| crystal | symmetry | system | theory | result |
|---|---|---|---|---|
| SiGe | P63mc | (10-10)-plane biaxial strain: -0.5% | revTPSS | energy relative to the unstrained structure 0.652 meV atom⁻¹; half-trace of the in-plane stress tensor (compression negative) -0.938 GPa |
| Ti2AlC MAX phase | - | - | PET-OMat-S (machine-learned potential) | enthalpy of formation -0.7 eV/atom |
| TaP | Cmcm | - | AM05 | mean atomic volume 15 Å^3/atom |
| RuNi2Cu | P-6m2 | (11-20)-plane biaxial strain: -0.5% | PET-OMat-S (machine-learned potential) | mean atomic volume 12 Å^3/atom |